DFT results

PET-MAD-S 1.6 (machine-learned potential) gives a cadmium-for-tin substitution in Ta₃Sn (Pm3̄n, cubic) (substituted fraction x = 1/8) a ΔE_sub of 1.6 eV.
rev-vdW-DF2 gives Sr₂Ir₃AgSn₄ (P4̄m2, tetragonal) a density of electronic states g(E) within roughly 0.4 eV on either side of the Fermi level of 0.612 states/eV per atom.
r2SCAN+SOC gives Cd substituting for Pd (11-fold site) in ZrPd6Si4 (P-6m2) (1 in 36) a density of electronic states g(E) within roughly 0.4 eV on either side of the Fermi level of 0.369 states/eV per atom.
DFT-HSE06 gives neutral nitrogen in an interstitial position in YIrAsO (P4/nmm, tetragonal) (32-atom supercell, referenced to the pure elements) (remark: doubtful: it includes the strain energy of another functional's geometry) a defect formation energy of 1.7 eV.
DFT-HSE06 gives an ordered Ta₂W₀.₅Mo₀.₅(110) slab (P4/mmm, tetragonal) (film 4.5 angstroms in thickness) (remark: doubtful) a density of electronic states g(E) within roughly 0.2 eV on either side of the Fermi level of 0.773 states/eV per atom.
DFT-HSE06 predicts that the (11-20) surface of Sr2Au2PAs (P-6m2) (6.6 Å film) has a calculated direct band gap of 0.436 eV.
BEEF-vdW predicts that a hafnium-for-titanium substitution (site 2 of 2) in Ti₂WMoC₃ (P1, triclinic) (substituted fraction x = 1/8) has a density of electronic states g(E) within roughly 0.4 eV on either side of the Fermi level of 0.374 states/eV per atom.
DFT-PBEsol predicts that ordered In₀.₂Ga₀.₂Al₀.₆P (R3m, rhombohedral) (remark: without LO-TO splitting) has a highest-frequency Γ mode without LO–TO splitting of 459 1/cm.
DFT-HSE06 predicts that a Mn₂CrGeN(100) slab (I4/mcm, tetragonal) (film 10.3 angstroms in thickness) has a density of electronic states g(E) within roughly 0.2 eV on either side of the Fermi level of 0.258 states/eV per atom, a near-EF spin polarization of -14.72 % and a largest local spin magnetic moment μ_spin of 3.363 μB.
SevenNet-0+D3(BJ) (machine-learned potential) predicts that YBiO₄ (P2/c, monoclinic) (remark: without LO-TO splitting) has a highest-frequency Γ mode without LO–TO splitting of 599 1/cm.
DFT-HSE06 gives a neutral phosphorus vacancy (next to 2 Al and 2 In) in In₃Al₃P₂Sb₄ (P1, triclinic) (24-atom supercell, referenced to the pure elements) (remark: doubtful: it includes the strain energy of another functional's geometry) a defect formation energy of 3.1 eV.
DFT-PBEsol gives the (11-20) surface of CoNi3 (P-6m2) (6.1 Å film) an average nearest-neighbour interatomic distance of 2.365 Å, a distance between the top and bottom atomic planes of the slab of 4.716 Å and a minimum interatomic distance of 2.343 Å.